Calculated properties

α-cristobalite SiO2(101) with 4.9 single silanols per nm², band of the Si-O stretch of OH bonded to Si (mixed with the motion of the slab's own bonds; bend of OH bonded to Si; the higher in wavenumber of 2 such; 2 modes per cell) at the reacting site before the step O-MoCl4* + SiH4 → O-MoHCl3* + SiH3Cl (earlier: MoCl5 binds at O-H and loses Cl as HCl), 1.6 nm² cell by r²SCAN+rVV10 (remark: such values missed their lab check in r2SCAN+rVV10) => harmonic vibrational frequency of the band's lowest mode 963 cm-1, highest harmonic frequency in the band 969 cm-1
HfZrO4 in P-1, interstitial Au, an ordered alloy by r2SCAN (remark: this charge state isn't settled) => Bader charge on Au for defect charge state q = -2 -0.62 e, Bader charge on Au for defect charge state q = -3 -0.89 e
Co in No. 194, self-supporting film (orientation (0001), thickness 1.19 nm), 6 atomic layers, with 9.6 F atoms/nm² adsorbed in an ordered layer on the top face, 300 K, current along [11-20] by PBEsol (remark: not checked against measurements; for the clean film: a lower magnetic state may have been missed) => ballistic conductance ratio G/G<sub>clean</sub> (same crystallographic direction) 0.759
transition state in the aqueous cleavage of the Mo-N bond of MoO2(OH)-NHMoO2OH (a cluster model of the oxidised surface of a nitride of Mo) by acid hydrolysis with H3O⁺, 3 further explicit waters, etchant at 1 mol/L, hydrolysis; at this point: Mo-N breaks by B3LYP-D4/C-PCM => Mo(central)–N(leaving) bond length 2.889 angstrom, magnitude of the imaginary frequency ν‡ 70 cm-1